Calculated properties

Task: estimate the SOGGA result for cubic Ni7Si [Fm-3m, cubic] (+2.4% [111] uniaxial strain).
Answer: net magnetic moment 0.3 μB/atom

Q: What does r2SCAN give for Rh3Ni2Cu [P3m1]?
A: The net magnetic moment is 0.6 μB/atom.

Task: estimate the PBEsol result for orthorhombic Co5Nb [Cmmm, orthorhombic] (FM spin arrangement).
Answer: net magnetic moment 0.8 μB/atom

Q: What does PBEsol give for K4NiP2 [R-3m] (remark: not the ground state)?
A: The net magnetic moment is 0.3 μB/atom.